First-principles data

GB diffusion of Cl in bcc Mo (along the Σ5(210)[001] STGB) by PBEsol (remark: the same calculation in r2SCAN missed its lab check) -> energy difference between substitutional Cl and the most stable state of Cl there 0.00 eV, ΔE of the Cl interstitial or interstitialcy vs. the most stable Cl configuration there 0.68 eV
polar orthorhombic (Pca21) ZrO2 with Si on 3.12% of the cation sites and Sn on 3.12% of the cation sites, stress-free, one quasi-random Zr30SiSnO64 cell, uniform polarization reversal through the tetragonal structure by r²SCAN (remark: the same calculation in r2SCAN+rVV10 missed its lab check; real films switch at far lower fields) -> intrinsic switching field from the maximum slope of the energy path, forward 7.5 MV/cm, intrinsic Ec from the steepest slope of the path (backward) 5.1 MV/cm
4H-SiC (P6₃mc, No. 186), Cl_C-V_Si complex, at the h site of C and the k site of Si, spin moment 1 μB in charge state 0 and 0 μB in charge state -1 by HISS (remark: from an extrapolated curve; such barriers missed their lab check, and real ones can be far lower) -> height of the crossing point above the initial-state minimum in the configuration coordinate diagram, hole capture at q = -1 2.12 eV
uncovered (110) face of tantalum, C atom (in C2H5Al; bonded to 3 H and Al) of reacted AlMe3 (split into C2H5Al (on Ta), H (on Ta) and CH3 (on Ta)), adsorbed at a surface density of 0.81 × 10¹⁴ per cm² by r2SCAN ΔSCF on r2SCAN+rVV10 geometries (remark: not checked against measurements; other products may be lower) -> initial-state part of the C 1s shift (relative to C bonded to 3 H and Al in gaseous AlMe3, after adding the adsorbate-free surface's work function) 0.97 eV
sapphire (Al₂O₃), F_O-V_O complex, N↑ − N↓ equivalent to 0 μB at q = +1 and 1 μB at q = 0, higher-lying local minimum at q = +1 by HISS (remark: this method missed its lab check) -> (+/0) level relative to the valence band maximum 7.42 eV, (+/0) level's depth below the conduction band minimum 2.02 eV
shorted MIM capacitor with a wurtzite Al₀.₆₇Sc₀.₃₃N(0001) dielectric and Mo(110) electrodes, 8 cation planes thick, ordered alloy with zigzag chains of the rarer cation, bcc Mo strained to fit the film, abrupt single-domain model, with Ru in place of the metal of the electrode's first plane at its top interface, polarized away from the top interface by r2SCAN+rVV10 (remark: not checked against measurements; an electrode reconstructed) -> out-of-plane polarization change ΔPz from the layered hexagonal phase to the film-center structure at zero field 105.2 μC/cm2, electric displacement D at the film center 104.6 μC/cm2, out-of-plane strain at the film center relative to bulk with the same in-plane lattice parameters 0.0 %
entrance-channel complex of the protolysis IrCl₃(g) + HN(CH₃)₂(g) → Ir(N(CH₃)₂)Cl₂(g) + HCl(g), S = 1 by ωB97X-D3(BJ) -> entropy difference ΔS vs. free reactants (298 K, 1 bar) -172.8 J/(mol K), net charge of the first reactant fragment from Hirshfeld population analysis -0.33 e, net spin population (α − β) on the first reactant moiety 1.96
Zn_6 cluster on the clean ZrN(100) surface, putative global minimum, unreacted with the surface by RPBE (remark: the same calculation in r2SCAN+rVV10 missed its lab check; a larger cell may hold a lower, longer shape; the flat form isn't level) -> −E_form per atom of the adsorbed cluster, relative to isolated adatoms (positive = stable) 0.28 eV, energy per atom relative to the bulk metal 0.33 eV, average binding energy per atom of the supported cluster, free-atom reference (positive = bound) 0.41 eV, binding energy relative to separate adsorbed clusters of 4 and 2 atoms (positive if bound) 0.66 eV, binding energy relative to separate adsorbed clusters of 3 and 3 atoms (positive if bound) 0.68 eV
Ge monovacancy near the interface between GeO₂ and Ge(001), a-GeO₂ side, 0.1 Å from interface 2, local coordination 1 Ge + 3 O by HISS (remark: one site in one model; the defect moves or rebonds away from this site; includes a wider rearrangement of the stack; the same calculation in HSE06 missed its lab check) -> effective correlation energy U (negative for negative-U behavior), charge state -1 -1.69 eV
beta-Ga₂O₃, C_O-Hᵢ complex, O site surrounded by 3 Ga atoms averaging 1.91 Å away, m_tot(q = +2) = 1 μB, m_tot(q = +1) = 0 μB, q = +1 not in its ground-state configuration by HSE06 (remark: it has rearranged away from the named sites; one charge is never the lowest (negative U); the host also self-traps holes; such barriers missed their lab check, and real ones can be far lower) -> height of the crossing point above the initial-state minimum in the configuration coordinate diagram, hole capture at q = +1 0.09 eV, Marcus-theory energy barrier to hole capture, initial charge +1 0.01 eV
HfS2 (P-3m1) with Br on 2.08% of the S sites (6.2×10²⁰ cm⁻³), bulk layered crystal, periodic array of neutral dopants, at the undoped r2SCAN+rVV10 lattice, no spin-orbit coupling by TASK on r2SCAN+rVV10 geometries (remark: the same calculation in HSE06 missed its lab check) -> calculated doped-minus-undoped band gap difference using the host-like band edges 0.017 eV
surface reaction CHCHCHCCHCH(ads) + O(ads) → CHCHCCHCHC(ads) + OH(ads) on Rh(100) by optB88-vdW//rev-vdW-DF2 (remark: not checked against measurements) -> reaction energy with each species adsorbed separately -0.11 eV
(111)-oriented silicon in which every top surface atom carries one H atom, etch step (*Si)3Si• + IF5(g) → (*Si)3SiF + IF4(g) (the dangling bond taking F from IF5), simulation cell of 1.15 nm² by r2SCAN+rVV10 (remark: this method missed its lab check on barriers; a state is metallic, and so sensitive to the k-mesh; semilocal DFT tends to lower or remove radicals' barriers) -> Ea,rev (from adsorbed products) 2.14 eV, max(E_later − E_earlier) over all pairs of states on the reaction pathway, desorption included 0.58 eV
HfZrO4 (Pc), Si on Hf's site next to W on Hf's site, an ordered alloy, in its lowest form at each charge by HSE06 (remark: not checked against measurements) -> (+/0) level relative to the valence band maximum 3.88 eV, rate of change with pressure of ET − EV for the (+1/0) level 14 meV/GPa, pressure coefficient of the (+1/0) transition level relative to the conduction band, as depth below the CBM -3 meV/GPa
solid Hf(C15H28N3)(NMe2)3 (C15H28N3 has SMILES CN(C)C(=NC1CCCCC1)[N-]C1CCCCC1), molecular crystal, SG P21/c, 4 f.u./primitive cell, hypothetical packing modeled on the Ti analog by r2SCAN-D4//rev-vdW-DF2 (remark: the same calculation in rev-vdW-DF2 missed its lab check on differences between like compounds) -> static sublimation energy without vibrational contributions 127.3 kJ/mol, estimated sublimation enthalpy ΔH_sub at 298 K (static ΔE_sub − 2RT) 122.4 kJ/mol, D4 vdW part of the vibrationless sublimation energy 90.3 kJ/mol
I-substituted CdTe (F-43m, 1.56% I occupancy on the Te site, 2.3×10²⁰ cm⁻³), without spin-orbit coupling, r2SCAN+rVV10 cell size and shape kept as before doping, periodically spaced neutral dopants by TASK on r2SCAN geometries (remark: not checked against measurements) -> electron–dopant scattering potential (rms matrix element × cell volume) for states 0.42 Å⁻¹ apart and 0.82 eV from the band edge 71 eV Å³
amorphous In-Zn oxide (In:Zn = 5:1), 60 In atoms, defect-free, quenched sample 7 by r²SCAN (remark: such values missed their lab check, which had only other elements; a learned potential made the glass) -> mean absolute C_Q(¹¹⁵In) (all sites) 200 MHz, site-averaged magnitude of the ¹¹⁵In NMR quadrupolar coupling C_Q (30 sites with 5 O in the first coordination shell) 204 MHz, site-averaged magnitude of the ¹¹⁵In NMR quadrupolar coupling C_Q (28 sites with 6 O in the first coordination shell) 192 MHz
adsorbate-free hexagonal La₂O₃(0001), surface O atom (bonded to 4 La; 1.1 Å below the adsorbate-free surface's top heavy atom) beside reacted SiHCl3 (split into Cl2HSi (on La and O) and Cl (on La)), adsorbed at a surface density of 0.83 × 10¹⁴ per cm² by r2SCAN ΔSCF on r2SCAN+rVV10 geometries (remark: its lab check passed, but had no case like this; the substrate's O line converged slowly; other products may be lower; a little less sure, as it converged slowly) -> O 1s chemical shift referenced to the substrate's own O 1s line -0.21 eV, O 1s final-state shift vs. the substrate line 0.13 eV
cubic ordered Ga₀.₂₅Al₀.₇₅P (P4̄3m, No. 215), Zr_Ga, ordered alloy by HSE06 -> d_min(Zr–P), q = +1 2.51 angstrom, distance of the Zr atom from the lattice site, charge +1 0.02 angstrom
a Ga vacancy near the interface of pseudomorphic Al0.5Ga0.5N on GaN(0001), 6.2 Å into the GaN from interface 1, the Ga face, (0001), of GaN against Al0.5Ga0.5N, at a site bonded to 4 N by HSE06 (remark: one site in one model; the defect moves or rebonds away from this site; this method missed its lab check) -> energy of the +3/0 transition level relative to the valence-band edge of Al₀.₅Ga₀.₅N 1.34 eV, thermodynamic transition level (+3/0), energy below the conduction band edge of Al₀.₅Ga₀.₅N 2.81 eV
Cu-decorated Σ9 (114)[11̄0] symmetric tilt grain boundary in fcc Ir, dopant on Ir site, 0.8 dopant atoms/nm² by LAK + Landauer transport (remark: the same calculation in r2SCAN missed its lab check on pure metals' clean boundaries; a lower structure may exist; may not be converged) -> ΔRA relative to the clean boundary 0.014 fΩ m², specific resistance (resistance × area) 0.584 fΩ m², mean probability of electron backscattering at the interface 54.0 %, G/A (Landauer) 0.9254 ×10¹⁵ S/m²
amorphous In-Zn oxide (In:Zn = 1:3), Zn atom (with a share of the trapped electrons; neighbours O at 1.88, 1.91 and 1.94 Å; nearest metal Zn at 2.80 Å; 2.42 Å from the defect) at an O vacancy (charge 0; the missing O was bonded to 2 In and 2 Zn; nearest metals Zn at 1.8 Å, In at 2.2 Å, In at 2.2 Å, Zn at 2.4 Å and Zn at 3.1 Å) by r²SCAN (remark: a learned potential made the glass; it may ionize in a larger cell) -> change in atomic-sphere s occupancy Δns (same atom, with the defect minus without) 0.06
gaseous Os(cod)(C7H5F3) (C7H5F3 has SMILES FC(F)(F)c1ccccc1), from the crystal with space group P212121, 4 formula units per primitive cell, hypothetical packing copied from the Ru analogue by rev-vdW-DF2 -> magnitude of the molecular dipole 3.13 D, average Os-C bond distance 2.211 angstrom
a-Ga-Zn-O (cation ratio Ga:Zn = 1:5), O atom (neighbours Ga at 1.89 Å (which has 4 O), Zn at 1.91 Å (4 O), Zn at 1.98 Å (4 O), Zn at 2.08 Å (4 O)), pristine, quenched model 2, 1 eV broadening, energies calibrated against the measured ZnO peak by LAK with a full core hole on r2SCAN geometries (remark: such values missed their lab check; a learned potential made the glass) -> O K-edge absorption onset at a cross section of 0.25 Mb 532.59 eV, spectral centroid Ec of the oxygen K-edge absorption in the range 528 to 548 eV 538.98 eV, energy position of peak 1 of 3 in the O K-edge X-ray absorption near-edge structure 535.9 eV, hν at the 2nd of 3 O K-edge absorption maxima 537.5 eV, position of the 3rd of 3 oxygen K-edge X-ray absorption peaks 546.1 eV